DFT-r2SCAN run on Ga2In8Mg in #65 finished: intraband plasma frequency = 7.30 eV, square root of the mean-square Fermi velocity = 11.2 ×10⁵ m/s, ρ0λ product = 10.8 ×10⁻¹⁶ Ω m², ωp,min = 6.90 eV, max. plasma freq. = 7.94 eV, resistivity scaling figure of merit ρλ for the best axis = 9.39 ×10⁻¹⁶ Ω m²
DFT-r2SCAN run on PtAg2Au6 in C2/m finished: intraband plasma frequency = 7.13 eV, square root of the mean-square Fermi velocity = 10.9 ×10⁵ m/s, ρ0λ product = 10.9 ×10⁻¹⁶ Ω m², ωp,min = 6.49 eV, max. plasma freq. = 7.44 eV, resistivity scaling figure of merit ρλ for the best axis = 9.93 ×10⁻¹⁶ Ω m²